Calculated properties

## C at the Σ5 (210)[001] symmetric tilt grain boundary in fcc Cu, one solute atom per 0.86 nm²
RPBE results
remark: only its sign in r2SCAN was checked against measurements
Rice-Wang change in work of separation per solute atom, solute at its most stable site on either fracture surface (negative if embrittling): 0.03 eV

## P→Al substitution (P in place of Al) at the Σ3 (112)[1-10] symmetric tilt GB in CsCl-structure IrAl, solute coverage of one atom per 0.88 nm²
DFT (r2SCAN) results
remark: not checked against measurements
Rice-Wang change in work of separation per solute atom, solute at its most stable site on either fracture surface (negative if embrittling): -2.46 eV
W_sep(segregated) − W_sep(clean), solute at the lowest-energy site on either fracture surface: -0.45 J/m2
free-surface segregation energy ΔE_seg^FS in IrAl, relative to the solute on a substitutional bulk site, for the most stable site on either fracture surface (negative = segregation favored): -3.65 eV

## Mo at the (10-12)[1-210] symmetric tilt grain boundary in hcp Ru, one solute atom per 0.69 nm²
RPBE results
remark: only its sign in r2SCAN was checked against measurements
solute-induced change in the work of separation per solute atom in the Rice-Wang model, solute staying where cleavage leaves it (negative = embrittling): 0.10 eV

## C at the [1-10] Σ11 (332) symmetric tilt grain boundary in bcc Mo, solute coverage of one atom per 0.93 nm²
DFT (r2SCAN) results
remark: only its sign was checked against measurements
solute-induced change in the work of separation per solute atom in the Rice-Wang model, solute staying where cleavage leaves it (negative = embrittling): 0.78 eV
work of separation with solute minus that without, per area (solute not moved to another surface site after cleavage): 0.13 J/m2

## S segregated to the coincidence interface between Cu(111) and Ti(0001), interfacial solute density of one atom per 0.66 nm², 4:3 surface cells in coincidence at 30°, titanium layer strained by -0.6% and -0.6%
DFT (r2SCAN) results
remark: this method missed its lab check; an idealized interface, with no sites tried inside the Ti; the conductor would break within itself first
free-surface minus interface segregation energy per solute atom (Rice-Wang, negative = embrittling), with the solute on the Ti fracture surface: -3.04 eV
change in the Griffith work of interfacial separation due to the solute (solute on the Ti fracture surface): -0.73 J/m2

## O at the coincidence interface of Cu(111) with N-terminated TiN(111), one solute atom per 0.66 nm², matched at 4:3 surface cells, rotated by 30°, TiN strained by -2.4% and -2.4%
DFT-PBEsol results
remark: the same calculation in r2SCAN missed its lab check; an idealized interface, with no sites tried inside the TiN
effect of solute on work of separation, per solute atom, Rice-Wang (positive = cohesion-enhancing, negative = embrittling), TiN-side fracture surface carrying the solute: -0.01 eV

## Ni→Rh substitution (Ni in place of Rh) at the Σ3 (111)[1-10] symmetric tilt GB in CsCl-structure RhAl, solute coverage of one atom per 0.61 nm²
RPBE results
remark: not checked against measurements; the fracture surfaces are metastable
Rice-Wang change in work of separation per solute atom, solute at its most stable site on either fracture surface (negative if embrittling): -0.51 eV

## interfacial N at coincident Ru(0001)/3C-SiC(111) (Si-terminated), area per solute 0.76 nm², supercell with 4:3 surface cells, rotation angle 30°, in-plane strains in SiC of 1.4% and 1.4%
DFT (r2SCAN) results
remark: this method missed its lab check; an idealized interface, with no sites tried inside the SiC; includes a transfer of charge that parted faces wouldn't have
effect of solute on work of separation, per solute atom, Rice-Wang (positive = cohesion-enhancing, negative = embrittling), SiC-side fracture surface carrying the solute: -1.02 eV
areal change in work of separation caused by the solute (negative if embrittling), solute on the SiC fracture surface: -0.22 J/m2

## chlorine segregated at the Ir(111)∥TiN(001) coincidence interface, area per solute 1.02 nm², supercell with 16:11 surface cells, rotation angle 4.3°, in-plane strains in TiN of 3.6% and 0.3%
DFT-PBEsol results
remark: the same calculation in r2SCAN missed its lab check; an idealized interface, with no sites tried inside the TiN
effect of solute on work of separation, per solute atom, Rice-Wang (positive = cohesion-enhancing, negative = embrittling), TiN-side fracture surface carrying the solute: -4.15 eV

## nitrogen at the Σ3 (112)[1-10] symmetric tilt grain boundary in fcc iridium, solute coverage of one atom per 0.72 nm²
DFT-PBEsol results
remark: only its sign in r2SCAN was checked against measurements
solute-induced change in the work of separation per solute atom in the Rice-Wang model, solute staying where cleavage leaves it (negative = embrittling): -2.01 eV

## Si substituting for Al at the coincidence interface of NiAl(110) with bcc Ta(110), interfacial solute density of one atom per 0.70 nm², 2:3 surface cells in coincidence at 0°, tantalum layer strained by 0.1% and 0.1%
RPBE results
remark: the same calculation in r2SCAN missed its lab check; an idealized interface, with no sites tried inside the Ta; the conductor would break within itself first
effect of solute on work of separation, per solute atom, Rice-Wang (positive = cohesion-enhancing, negative = embrittling), NiAl-side fracture surface carrying the solute: 0.02 eV

## oxygen segregated at the Mo(110)∥TiN(001) coincidence interface, area per solute 0.84 nm², supercell with 12:10 surface cells, rotation angle 26.2°, in-plane strains in TiN of -1.9% and -4.1%
DFT (r2SCAN) results
remark: this method missed its lab check; an idealized interface, with no sites tried inside the TiN; the fracture surfaces are metastable
free-surface minus interface segregation energy per solute atom (Rice-Wang, negative = embrittling), with the solute on the Mo fracture surface: -1.71 eV
change in the Griffith work of interfacial separation due to the solute (solute on the Mo fracture surface): -0.33 J/m2

## Cl substituting for Mo at the coincidence interface of tetragonal MoSi2(110) with Ti-terminated TiN(111), one solute atom per 0.71 nm², matched at 4:9 surface cells, rotated by 0.1°, TiN strained by 0.9% and 0.6%
DFT-PBEsol results
remark: the same calculation in r2SCAN missed its lab check; an idealized interface, with no sites tried inside the TiN; the conductor would break within itself first
effect of solute on work of separation, per solute atom, Rice-Wang (positive = cohesion-enhancing, negative = embrittling), TiN-side fracture surface carrying the solute: -4.99 eV

## interstitial N at the (113) twin boundary in C54 TiSi2, one solute atom per 0.72 nm², with a the shortest axis and c the longest
DFT-PBEsol results
remark: not checked against measurements; the fracture surfaces are metastable
Rice-Wang change in work of separation per solute atom, solute at its most stable site on either fracture surface (negative if embrittling): -0.38 eV

## Pb at the Σ9 (221)[1-10] symmetric tilt grain boundary in fcc Al, one solute atom per 0.96 nm²
DFT-PBEsol results
remark: only its sign in r2SCAN was checked against measurements
Rice-Wang change in work of separation per solute atom, solute at its most stable site on either fracture surface (negative if embrittling): -1.21 eV

## fluorine atom in an interstitial hole at the Σ5 (210)[001] symmetric tilt coincidence-site-lattice boundary in CsCl-structure RuAl, solute coverage of one atom per 1.19 nm²
DFT-PBEsol results
remark: not checked against measurements
solute-induced change in the work of separation per solute atom in the Rice-Wang model, solute staying where cleavage leaves it (negative = embrittling): -3.26 eV

## interstitial O at the coincidence interface of Si-terminated CoSi2(111) with β-Si3N4(0001), one solute atom per 0.49 nm², matched at 4:1 surface cells, rotated by 0°, Si3N4 strained by -1.2% and -1.2%
DFT (r2SCAN) results
remark: this method missed its lab check; an idealized interface, with no sites tried inside the Si3N4; the fracture surfaces are metastable
effect of solute on work of separation, per solute atom, Rice-Wang (positive = cohesion-enhancing, negative = embrittling), CoSi2-side fracture surface carrying the solute: 0.81 eV
areal change in work of separation caused by the solute (negative if embrittling), solute on the CoSi2 fracture surface: 0.27 J/m2

## C segregated to the coincidence interface between Mo(110) and Ti(0001), interfacial solute density of one atom per 1.05 nm², 15:14 surface cells in coincidence at 0.4°, titanium layer strained by 1.4% and -0.6%
DFT-PBEsol results
remark: the same calculation in r2SCAN missed its lab check; an idealized interface, with no sites tried inside the Ti; the partner has distorted
free-surface minus interface segregation energy per solute atom (Rice-Wang, negative = embrittling), with the solute on the Ti fracture surface: 0.60 eV

## S-for-Al substitution at the (211) twin boundary in θ-CuAl2, solute coverage of one atom per 0.74 nm²
DFT (r2SCAN) results
remark: not checked against measurements
solute-induced change in the work of separation per solute atom in the Rice-Wang model, solute staying where cleavage leaves it (negative = embrittling): -1.11 eV
work of separation with solute minus that without, per area (solute not moved to another surface site after cleavage): -0.24 J/m2
FS segregation energy of the solute from a substitutional site in bulk CuAl2, solute remaining at the site exposed by cleavage (negative = bound): -1.48 eV

## interstitial O at the Σ7 (321)[-111] symmetric tilt grain boundary in CsCl-type NiAl, solute coverage of one atom per 0.92 nm²
DFT (r2SCAN) results
remark: not checked against measurements
Rice-Wang change in work of separation per solute atom, solute at its most stable site on either fracture surface (negative if embrittling): -1.45 eV
W_sep(segregated) − W_sep(clean), solute at the lowest-energy site on either fracture surface: -0.25 J/m2
surface binding energy of the solute with respect to an interstitial site in bulk NiAl, most stable site on either fracture surface, negative for binding: -3.00 eV

## interstitial fluorine at the coincidence boundary between RuAl(110) and the N-terminated TiN(111) surface, area per solute 1.64 nm², supercell with 13:21 surface cells, rotation angle 11.3°, in-plane strains in TiN of 1.7% and -1.2%
DFT (r2SCAN) results
remark: this method missed its lab check; an idealized interface, with no sites tried inside the TiN; a lower, rearranged form isn't counted; the host has moments that may be an artifact
effect of solute on work of separation, per solute atom, Rice-Wang (positive = cohesion-enhancing, negative = embrittling), RuAl-side fracture surface carrying the solute: -2.80 eV
areal change in work of separation caused by the solute (negative if embrittling), solute on the RuAl fracture surface: -0.27 J/m2

## Al on the Ni site at the (101) twin boundary in MnP-type NiSi, solute coverage of one atom per 1.01 nm²
RPBE results
remark: not checked against measurements; the fracture surfaces are metastable
Rice-Wang change in work of separation per solute atom, solute at its most stable site on either fracture surface (negative if embrittling): -0.50 eV

## interstitial C at the coincidence interface of B20 CoSi(001) with two sheets of graphene, area per solute 0.77 nm², commensurate at 4:15 surface cells, twist angle of 15°, in-plane strains of 0.8% and -3% in the graphene
rev-vdW-DF2 results
remark: the same calculation in r2SCAN missed its lab check; an idealized interface, with no sites tried inside the graphene; the interface was relaxed in a higher electronic state
W_sep(with solute) − W_sep(clean) per solute atom (Rice-Wang, solute on the graphene fracture surface): 4.70 eV

## interstitial H at the Al3Sc(111)/Ti-terminated TiN(111) coincidence interface, area per solute 0.87 nm², supercell with 1:4 surface cells, rotation angle 0°, in-plane strains in TiN of -3.4% and -3.4%
DFT-PBEsol results
remark: the same calculation in r2SCAN missed its lab check; an idealized interface, with no sites tried inside the TiN; the conductor would break within itself first
effect of solute on work of separation, per solute atom, Rice-Wang (positive = cohesion-enhancing, negative = embrittling), TiN-side fracture surface carrying the solute: -0.64 eV

## interstitial F at the coincidence interface of Al3Sc(111) with Ti(0001), one solute atom per 0.87 nm², matched at 1:4 surface cells, rotated by 0°, Ti strained by -1.6% and -1.6%
DFT (r2SCAN) results
remark: this method missed its lab check; an idealized interface, with no sites tried inside the Ti; the conductor would break within itself first
effect of solute on work of separation, per solute atom, Rice-Wang (positive = cohesion-enhancing, negative = embrittling), Al3Sc-side fracture surface carrying the solute: -1.09 eV
areal change in work of separation caused by the solute (negative if embrittling), solute on the Al3Sc fracture surface: -0.20 J/m2

## W segregant at the O-terminated Rh(111)/SiO2(0001) coincidence interface (SiO2 as α-quartz), area per solute 0.81 nm², supercell with 13:4 surface cells, rotation angle 13.9°, in-plane strains in SiO2 of -1.5% and -1.5%
RPBE results
remark: the same calculation in r2SCAN missed its lab check; an idealized interface, with no sites tried inside the SiO2; the fracture surfaces are metastable; the bare oxygen-rich face may have a lower form
free-surface minus interface segregation energy per solute atom (Rice-Wang, negative = embrittling), with the solute on the Rh fracture surface: 0.92 eV

## boron at the coincidence-lattice interface between Rh(111) and the N-terminated (000-1) face of wurtzite-structure AlN, area per solute 0.75 nm², supercell with 4:3 surface cells, rotation angle 30°, in-plane strains in AlN of -0.1% and -0.1%
DFT (r2SCAN) results
remark: this method missed its lab check; an idealized interface, with no sites tried inside the AlN; includes a transfer of charge that parted faces wouldn't have
effect of solute on work of separation, per solute atom, Rice-Wang (positive = cohesion-enhancing, negative = embrittling), AlN-side fracture surface carrying the solute: -2.73 eV
areal change in work of separation caused by the solute (negative if embrittling), solute on the AlN fracture surface: -0.58 J/m2

## F segregant at the coincidence interface between Rh(111) and β-Si3N4(0001), area per solute 1.56 nm², supercell with 25:3 surface cells, rotation angle 30°, in-plane strains in Si3N4 of 2% and 2%
DFT (r2SCAN) results
remark: this method missed its lab check; an idealized interface, with no sites tried inside the Si3N4; the host has moments that may be an artifact; may not be fully relaxed
free-surface minus interface segregation energy per solute atom (Rice-Wang, negative = embrittling), with the solute on the Rh fracture surface: -0.47 eV
change in the Griffith work of interfacial separation due to the solute (solute on the Rh fracture surface): -0.05 J/m2

## S substituted for Si at the (211) twin boundary of C11b-type WSi2, solute coverage of one atom per 0.85 nm²
DFT-PBEsol results
remark: not checked against measurements
Rice-Wang change in work of separation per solute atom, solute at its most stable site on either fracture surface (negative if embrittling): -1.48 eV

## B at the Rh(111)/TiN(111) coincidence interface with N-terminated TiN, area per solute 1.00 nm², supercell with 16:13 surface cells, rotation angle 13.9°, in-plane strains in TiN of -0.4% and -0.4%
DFT (r2SCAN) results
remark: this method missed its lab check; an idealized interface, with no sites tried inside the TiN; the host has moments that may be an artifact
effect of solute on work of separation, per solute atom, Rice-Wang (positive = cohesion-enhancing, negative = embrittling), TiN-side fracture surface carrying the solute: -1.43 eV
areal change in work of separation caused by the solute (negative if embrittling), solute on the TiN fracture surface: -0.23 J/m2

## S substituting for Co at the coincidence interface of B20 CoSi(001) with Ta-terminated WC-type TaN(0001), area per solute 1.54 nm², supercell with 8:21 surface cells, rotation angle 0°, in-plane strains in TaN of -0.5% and -1.5%
RPBE results
remark: the same calculation in r2SCAN missed its lab check; an idealized interface, with no sites tried inside the TaN; the interface was relaxed in a higher electronic state; a lower, rearranged form on a fracture surface isn't counted; the host has moments that may be an artifact; the conductor would break within itself first
effect of solute on work of separation, per solute atom, Rice-Wang (positive = cohesion-enhancing, negative = embrittling), TaN-side fracture surface carrying the solute: -4.50 eV

## O at the Σ5 (210)[001] symmetric tilt grain boundary in bcc W, one solute atom per 0.90 nm²
DFT-PBEsol results
remark: only its sign in r2SCAN was checked against measurements
solute-induced change in the work of separation per solute atom in the Rice-Wang model, solute staying where cleavage leaves it (negative = embrittling): -1.97 eV